Calculated properties

Crystal, Space group, System, Functional, Remark, Formation energy E_f [eV]
HfZrCN, R3m, "neutral Hf vacancy, 28-atom cell, from the pure elements", PET-OMAD-S (machine-learned potential), -, 6.0
HfNbCN, P6̄m2, "neutral Hf vacancy, 32-atom cell, from the pure elements", DFT-r2SCAN, doubtful: it includes the strain energy of another functional's geometry, 4.9
La2AgCuSb4, P-4m2, "neutral Sb vacancy (site 2 of 3), 32-atom cell, from the pure elements", SevenNet-0 (machine-learned potential), -, 0.9
Sc₃TiN₄, Pm3̄m, "neutral N vacancy (next to 6 Sc), 32-atom cell, from the pure elements", DFT-r2SCAN, -, 4.4